Computed values

silanol-terminated SiO$_{2}$ (α-cristobalite, (101) face) with 4.9 single ≡Si–OH sites per nm², C atom (in C3H9NSi; bonded to 3 H and Si) of the adsorbed product of the step O-SiMe2(NMe2)* + H → O-SiMe(NMe2)* + CH4 (earlier: SiMe2(NMe2)2 binds at O-H and loses NMe2 as HNMe2), areal coverage of 0.61 per square nanometer / r2SCAN ΔSCF on r2SCAN+rVV10 geometries (remark: its lab check passed, but had no case like this; the product may have lower forms) / core-level C 1s binding energy (from the vacuum level of the adsorbate-free surface, calibrated to one measured line) 289.90 eV